Within one-shot HSE06 on r2SCAN+rVV10 orbitals and geometries, an antipolar Pbca ZrO2 (100) slab in vacuum (6 cation layers) (orientation given for a 10.1 × 5.3 × 5.1 Å bulk cell, each surface with 1 NH in place of 1 O per 27 Å²) (remark: not checked against measurements; sensitive to the arrangement of H) is found to have a shift in bulk-based ionization potential from the bare-slab value (averaged over both surfaces) of -0.83 eV.
a free-standing (101) film of 8 cation layers cut from polar orthorhombic (Pca21) HfO2 (polar axis c, 1×2 cell, with 3 × (OH⁻ added on the positive face and H⁺ added on the negative face) per 73 Å² cell) was studied in one-shot HSE06 on r2SCAN+rVV10 orbitals and geometries (remark: not checked against measurements; sensitive to the arrangement of H), where its shift in bulk-based ionization potential from the bare-slab value (averaged over both surfaces) equals -0.57 eV.
a free-standing (111) film of 5 cation layers cut from polar orthorhombic (Pca21) Hf0.5Zr0.5O2 (polar axis c, Hf and Zr in alternate planes, with 1 × (OH⁻ added on the positive face and H⁺ added on the negative face) per 45 Å² cell) was studied in one-shot HSE06 on r2SCAN+rVV10 orbitals and geometries (remark: not checked against measurements; sensitive to the arrangement of H), where its shift in bulk-based ionization potential from the bare-slab value (averaged over both surfaces) equals -0.62 eV.